Calculated properties

When the reaction O-H* + HfCp2Cl2 → O-Hf(C5H5)Cl2* + CpH (HfCp2Cl2 = dichlorobis(cyclopentadienyl)hafnium) at a full inhibitor layer of acetic acid (bound by AcOH + OH* → C2H3O2* + H2O; 3.4 per nm²) on amorphous SiO2 with 4.1 OH per nm² (1.45 nm² cell, gas at 10 Pa) is calculated with transition-state theory on ωB97M-V//r2SCAN+rVV10 (remark: not checked against measurements; a spectator ligand has slipped on or left its metal; one patch of a glass that a learned potential made; the slab has a lower form; with estimated vibrations), the log k (base 10, k in s⁻¹) for the surface reaction from the adsorbed state at 250 °C is -23.9.